First-principles data

- hydroxylated monoclinic ZrO2(001), with 7.5 bridging OH per nm², reaction O-H* + AlCl3 → O-AlCl2* + HCl (first ligand exchange), 1.07 nm² cell: transition-state theory on HSE06-D3(BJ)//r²SCAN+rVV10 (remark: r2SCAN+rVV10 missed its lab check on barriers; a higher saddle may lie on the way; a lower path may exist) log10(k/s⁻¹) from the adsorbed state at 100 °C 2.4, log10(k/s⁻¹) from the adsorbed state at 200 °C 4.9, log10(k/s⁻¹) from the adsorbed state at 300 °C 6.5, log10(k/s⁻¹) from the adsorbed state at 400 °C 7.7
- Ru(0001), with a quarter layer of O in hcp hollows (2×2), recoil ejection of O from the surface, kicked atom O, the highest in the slab, with 3 O-Ru bonds to the surface, launched at 50° to the outward surface normal, azimuth random among open directions, cell area 1.01 nm², 0 K: PBEsol on r²SCAN geometries (remark: the same calculation in r2SCAN missed its lab check on differences between elements' cohesive energies) energy cost of removing a neutral oxygen atom with all atomic positions fixed 6.68 eV
- gaseous CuF(hfac), name: fluoro(hexafluoroacetylacetonato)copper: binary-encounter-Bethe (BEB) theory on G0W0 levels//ωB97X-D3(BJ) (remark: not checked against measurements) total EI cross section (12 eV) 0.106 Å², total EI cross section (15 eV) 0.742 Å², total EI cross section (20 eV) 3.30 Å², total EI cross section (30 eV) 9.35 Å², total EI cross section (50 eV) 16.4 Å², total EI cross section (70 eV) 19.6 Å²
- (001)-(2×1) surface of Ge, clean away from the reaction site, reaction CH2* → CH* + H* (decomposition of an adsorbed fragment; the group's H moves to a surface Ge atom that is bonded to its site) bridging neighbouring atoms of two dimers in one row (Ge and Ge), 2.56 nm² surface cell: transition-state theory on r²SCAN+rVV10 (remark: this method missed its lab check on barriers; the surface rearranged as it relaxed) log10 of the rate constant in s⁻¹ at 300 °C -9.4, log10 of the rate constant in s⁻¹ at 400 °C -6.0, log10 of the rate constant in s⁻¹ at 500 °C -3.5
- reaction AlH3(N(CH3)3)* → AlH3* + N(CH3)3* on Ir(111) precovered with 1.9 hfac per nm², 1.61 nm² cell, hfac: hexafluoroacetylacetonate: rev-vdW-DF2 (remark: this method missed its lab check on clean surfaces' barriers; the barrier may be too high, as the path starts above the reactants' lowest state; only an estimate, as no saddle converged; the clean surface's value is doubtful; the clean surface's cell may differ in width; further bonds break past the saddle) transition-state destabilization relative to the clean surface, both energies referenced to the gas (positive = less stable) 0.14 eV
- the reaction Al(Cp)* → Al* + (Cp)* on Al-terminated Ni2Al3(10-11): r²SCAN+rVV10//rev-vdW-DF2 (remark: this method puts whole depositions too far uphill) reaction energy with each species adsorbed separately -0.78 eV
- β-Si3N4 in P63/m, Ti on Si's site next to a vacancy of N, on the N site with 3 Si neighbours at a mean 1.73 Å, net spin 0 μB at charge +3 and 1 μB at charge +2, in a metastable form at charge +3: r2SCAN (remark: one charge is never the lowest (negative U); one charge would lose its carrier to a band) ΔQ (+3/+2) 3.50 amu^½ Å, largest atomic displacement between the +3 and +2 charge states 0.56 Å
- amorphous InGaZnO4 (cooled at 270 K/ps), O atom (bonded to 2 Ga and 2 Zn; 3.17 Å from the defect) at an O vacancy with one H 2.1 Å away (charge -1; as H on metal; the missing O was bonded to 1 Ga and 3 Zn; the metals nearest to the vacant site are Ga at 1.7 Å, Zn at 1.8 Å, Zn at 2.0 Å, Zn at 2.6 Å and Zn at 2.7 Å): LAK on r²SCAN geometries (remark: such values missed their lab check; a learned potential made the glass; it may ionize in a larger cell; metals trap two of the electrons, and in HSE06 such forms are almost never as stable as charge +1; includes a lasting rearrangement of the glass) C_Q(¹⁷O) 3.05 MHz
- surface-bound Rh(CH3C(O)CHC(CH2)O)(CO)2 on rhodium (100): rev-vdW-DF2 minimum Rh-Rh bond length between adsorbate and surface 2.69 Å, shortest C–Rh bond length between adsorbate and surface 1.95 Å, shortest O–Rh bond length between adsorbate and surface 2.08 Å, maximum C-C bond length within the adsorbate 1.51 Å, largest Rh-O bond length inside the adsorbate 2.21 Å, largest C-O bond length inside the adsorbate 1.36 Å
- gaseous ZrCl(OH)2, name: chlorodihydroxozirconium: binary-encounter-Bethe (BEB) theory on G0W0 levels//ωB97X-D3(BJ) (remark: not checked against measurements) total EI cross section (8 eV) 0.164 Å², total EI cross section (10 eV) 0.492 Å², total EI cross section (12 eV) 0.886 Å², total EI cross section (15 eV) 2.66 Å², total EI cross section (20 eV) 5.42 Å², total EI cross section (30 eV) 8.98 Å²
- SiO2 on Si3N4, Si atom (bonded to 3 N at 1.72 to 1.79 Å and 1 Si at 2.29 Å; bonded to the added Si; 6.2 Å into the amorphous Si3N4 from the interface) at interstitial Si (charge -2; 5.8 Å into the amorphous Si3N4 from the interface) in a stack: PBEsol ΔSCF on HSE06 geometries (remark: atoms' shifts narrowly missed their lab check; one small model of the interface; includes a wider rearrangement of the stack; a bond of the stack has broken; the frozen core made Si's shifts 12% too large in test molecules) Si 2p core-level shift with respect to the mean binding energy in the interior of a-Si3N4 without the defect -1.55 eV, initial-state contribution to the Si 2p core-level shift relative to the mean line position inside defect-free amorphous Si3N4 -1.33 eV, final-state contribution to the Si 2p core-level shift relative to the mean line inside defect-free amorphous Si3N4 -0.22 eV
- zinc blende GaAs in F-43m, complex of a zinc substitutional on gallium and a lithium interstitial, charge 0, C2v symmetry, local vibrational mode: the 3rd highest of 3: PBEsol at r²SCAN's lattice vibrational wavenumber in the harmonic approximation using a cell with 64 sites and a single k point 338 cm^-1
- a-InGaO (In:Ga = 1:5), Ga atom (neighbours O at 1.84, 1.85, 1.88 and 1.89 Å; nearest metal In at 3.18 Å; 4.6 Å from the defect) at an O vacancy with one H 2.1 Å away (charge 0; as H on metal; the missing O was bonded to 3 Ga; the metals nearest to the vacant site are Ga at 1.7 Å, Ga at 2.2 Å, Ga at 2.4 Å, Ga at 3.2 Å and Ga at 3.4 Å): HSE06 on r²SCAN geometries (remark: a learned potential made the glass; this form is never the stable one in HSE06) s-projected atomic spin population (PAW sphere) 0.003 electrons, n_p↑ − n_p↓ within the atomic PAW sphere 0.002 electrons, d component of the site-projected spin magnetisation (PAW sphere) 0.001 electrons
- bare Pd(111), C atom (bonded to H and 2 C, and to Pd of the surface) of intact adsorbed hexafluoroacetylacetone (enol), coverage 0.95 per nm²: r²SCAN ΔSCF on r²SCAN+rVV10 geometries (remark: not checked against measurements) core-level C 1s binding-energy shift (relative to C bonded to H and 2 C in gaseous Hhfac, after adding the adsorbate-free surface's work function) -2.23 eV, initial-state part of the C 1s shift (relative to C bonded to H and 2 C in gaseous Hhfac, after adding the adsorbate-free surface's work function) 0.91 eV, final-state (screening) part of the C 1s shift (relative to C bonded to H and 2 C in gaseous Hhfac, after adding the adsorbate-free surface's work function) -3.14 eV
- amorphous phase of Ta2O5, reaction Ta-O + CH3OH → Ta-OCH3 + H-O of one molecule with one Ta-O bond, on average for 3 bonds taken as representative: rev-vdW-DF2 on r²SCAN+rVV10 geometries (remark: barely checked against measurements; a learned potential made the glass; probably about 0.2 eV too low, to judge by coupled cluster on molecules; the search is unsure in glasses with a metal; at some sites the attacked bond doesn't fully break; a higher saddle may lie on the way; the search may have missed a lower form; at some sites it includes a lasting rearrangement of the glass) energy of the transition state with respect to the separated reactants (free molecule and glass) 2.10 eV
- the gas-phase dissociation SbCl2(NiPr2)⁻ → SbCl2⁻ + NiPr2: ωB97M-V//ωB97X-D3(BJ) (remark: not checked against measurements; a ground state's spin is unsure) dissociation energy at 0 K 1.91 eV
- a Ge dangling bond (backed by two Ge and one O) with added H near the interface of GeO2 on Ge(001), 0.8 Å into the Ge from interface 1: HSE06 (remark: one site in one model) total spin magnetization in charge state 0 0.00 Bohr magnetons
- orthorhombic Cu3Al in Pmmn, self-supporting film (orientation (100), thickness 0.42 nm), a shorter than b, 2 atomic layers: RPBE on rescaled r²SCAN geometries Fermi-level DOS per atom 0.462 states/(eV atom)
- rhombohedral InGaZnO4 (R3m) with As substituting for 11.1% of the Ga (1.4×10²¹ dopants per cm³), host crystal with unmixed Ga and Zn layers at its undoped r2SCAN lattice constants, regularly spaced neutral dopants on sites with mirror symmetry only, without spin-orbit effects: TASK on r²SCAN geometries (remark: not checked against measurements) calculated intrinsic band gap of the host material 2.672 eV
- gaseous Cu(nacnac)(PF3), name: (N,N'-dimethyl-2,4-pentanediiminato)(trifluorophosphine)copper: ωB97X-D3(BJ) center-to-ligand Cu-N separation 1.928 Å, internuclear separation R(Cu–P) 2.093 Å, nitrogen–copper–nitrogen angle 102 degrees, angle subtended at Cu by N and P 129 degrees
- zinc blende InP in F-43m, complex of a magnesium substitutional on indium and a phosphorus-on-indium antisite, charge 0, spin 1/2, about C1 symmetry, nucleus: P with 3 P at 2.23 to 2.27 Å, part of the defect, 2.64 Å from the atom with the most spin: HSE06 (remark: the isotropic part lacks core polarization) A_iso(³¹P) 2140 MHz, ³¹P anisotropic hyperfine coupling constant b (A∥ = a + 2b) 37.7 MHz
- amorphous indium gallium zinc oxide with an atomic ratio of In:Ga:Zn = 2:3:1, Ga atom (neighbours O at 1.87, 1.88, 1.94 and 2.08 Å; H at 1.71 Å; nearest metal Zn at 2.90 Å; 1.71 Å from the defect) at an O vacancy holding one H (charge -1; as H on metal; the missing O was bonded to 1 In and 2 Ga; nearest metals In at 1.8 Å, Ga at 1.8 Å, Ga at 2.4 Å, Zn at 2.8 Å and In at 2.9 Å): r2SCAN (remark: such values missed their lab check; a learned potential made the glass; metals trap two of the electrons, and in HSE06 such forms are almost never as stable as charge +1) ⁷¹Ga NMR quadrupolar coupling parameter C_Q 31.8 MHz, EFG tensor asymmetry 0.18
- the reaction MoCl3* → MoCl2* + Cl* on Si-terminated Mo3Si(110) precovered with 17.7 Si per nm², 1.35 nm² cell: optB88-vdW//rev-vdW-DF2 (remark: this method puts whole depositions too far uphill; the surface itself rearranges; an adsorbed state may be short-lived; the search may have missed a lower arrangement of the layer) reaction energy with each species adsorbed separately -0.63 eV
- cubic Ta in Im-3m, Ge randomly substituted for Ta, 12.0 defects per 100 lattice sites, static lattice, directionally averaged: PBEsol + Kubo-Greenwood residual resistivity ρ_0 67.8 μΩ-cm, ρ_res/c (c = defect concentration) 5.6 μΩ cm per % of sites